Calculated properties

Formula & Space group & Method & Remark & net spin moment [μ_B/atom] \\
\hline
silicon & C2/c, #15 & DFT-PBE & - & 0.00 \\
scheelite-type lead tungstate & - & r2SCANh & - & 0.00 \\
CaScFeGa₆ & F4̄3m, #216 & DFT (r2SCAN) & - & 0.24 \\
COS & R3m & r2SCAN+D4 & - & 0.00 \\
GdCo₂Ni₄Si₄ & Amm2, #38 & DFT (r2SCAN) & - & 0.72 \\
Nd₃FeO₆ & Cmc2₁, #36 & r2SCAN+U & 4f moments left out & 0.50 \\
P₂S₆Br₂ & Aea2, #41 & r2SCAN+D4 & - & 0.00 \\
La₂MnSiO₆ & R3̄, #148 & r2SCAN+U & - & 0.00 \\
LiBiO2 & C2/c & DFT (r2SCAN) & - & 0.00 \\
CsMn₂O₃ & C222₁, #20 & r2SCAN+U & the magnetic order is undecided & 0.00 \\
Ba₃Ho₄O₉ & R3, #146 & hybrid DFT (HSE06) & 4f moments left out & 0.00 \\
Sm2MnTiO6 & P21/c & hybrid DFT (HSE06) & 4f moments left out & 0.00 \\
BaRuSi & P4/nmm, #129 & DFT-PBE & - & 0.00 \\
K₂HgNiF₆ & Fm3̄m, #225 & r2SCAN+U & - & 0.00 \\
Tl₂Cu₆Te₇ & Immm, #71 & DFT (r2SCAN) & - & 0.00 \\
W₄CrSi₂B & I4/mcm, #140 & DFT (r2SCAN) & - & 0.00 \\